Simulation summary

Q: What does r2SCAN give for a Bi atom occupying a Sn lattice site in chalcopyrite cadmium tin arsenide (1 in every 8 substituted)?
A: The unit-cell parameter a is 6.168 Å, the unit-cell edge length c is 12.10 Å, the mean distance between the dopant and its 4 nearest neighbours is 2.780 Å and the per-atom volume change ΔV/V0 is 1.292 %.

Task: estimate the PET-OMAD-S (machine-learned potential) result for MgGeSbAs [I212121, no. 24].
Answer: bulk modulus B 46 GPa

Task: estimate the r2SCAN result for a Na atom occupying a Rb lattice site in Cs3RbBr4 [I4/mmm, no. 139] (1 in every 5 substituted).
Answer: unit-cell parameter a 7.225 Å, unit-cell edge length c 14.37 Å, mean distance between the dopant and its 6 nearest neighbours 3.463 Å and per-atom volume change ΔV/V0 -0.770 %

Q: What does HSE06 give for an Ag2Cr2TiSe6(10-10) slab [P-31m, no. 162] (10.8 Å thick layer)?
A: The calculated band gap is 0.76 eV.

Task: estimate the r²SCAN+D3(BJ) result for a P atom occupying a Se lattice site (site 1 of 2) in TiPt2S2Se4 [P-3m1, no. 164] (1 in every 16 substituted).
Answer: unit-cell parameter a 3.633 Å, unit-cell edge length c 16.12 Å, mean distance between the dopant and its 3 nearest neighbours 2.367 Å and per-atom volume change ΔV/V0 -1.983 %

Task: estimate the r2SCAN result for the (100) surface of Cd4SSe2Te [I-42m] (15.3 Å film) (remark: doubtful: the cell's symmetry or starting geometry may have kept it from a lower structure).
Answer: ionization energy 4.89 eV

Q: What does PET-OMat-S (machine-learned potential) give for a Ge atom occupying a P lattice site (site 1 of 3) in In6N2P3As [P3m1, no. 156] (1 in every 9 substituted)?
A: The substitution energy is 1.48 eV.

Task: estimate the rVV10 result for a neutral Sn interstitial in Sn2HfSiO6 [R3, no. 146] (40-atom supercell) (remark: doubtful).
Answer: total spin moment per cell 0.000 Bohr magnetons and largest atomic spin magnetic moment 0.000 Bohr magnetons